First-principles data

Within derived from r²SCAN and from AFQMC on cohesion (with the RPA's size correction), Be2SiON2 [Cmc21] is found to have a volume-normalised AFQMC cohesive energy of 0.761 eV/Å³.